First-principles data

Formula & Case & Method & Remark & Infrared intensity per cell for polarization perpendicular to the surface [km/mol] \\
\hline
hydroxylated (101) face of α-cristobalite SiO2 with 4.9 OH nm⁻² present as single silanols & band of the Si-O stretch of OH bonded to Si (mixed with the bend of OH bonded to Si; motion of the slab's own bonds; 5 modes per cell) at the reacting site before the step Y-O-H* + HfCl4 → Y-O-HfCl3* + HCl (earlier: YCp3 binds at O-H and loses Cp as CpH, then H2O replaces the grafted group's Cp with OH, releasing CpH (twice)), 1.6 nm² cell & r2SCAN+rVV10 & not checked against measurements; one OH had gained or lost an atom beforehand, which the equation doesn't show; noisy force constants & 320 \\